{"compound": "Ag1 Al1 Cu4", "space_group": "No. 12", "method": "r2SCAN meta-GGA", "remark": "without LO-TO splitting", "highest phonon wavenumber at q = 0 (without LO–TO splitting) [1/cm]": 296}
{"compound": "C3 Lu1 Y3", "space_group": "No. 9", "method": "SevenNet-l3i5 (machine-learned potential)", "remark": "without LO-TO splitting", "highest phonon wavenumber at q = 0 (without LO–TO splitting) [1/cm]": 508}
{"compound": "Ti4CrS4", "space_group": "I4/m", "method": "MACE-MPA-0 (machine-learned potential)", "remark": "without LO-TO splitting", "highest phonon wavenumber at q = 0 (without LO–TO splitting) [1/cm]": 286}
{"compound": "In1 Mg1 Rb1 Te2", "space_group": "No. 67", "method": "PET-MAD-S 1.6 (machine-learned potential)", "remark": "without LO-TO splitting", "highest phonon wavenumber at q = 0 (without LO–TO splitting) [1/cm]": 332}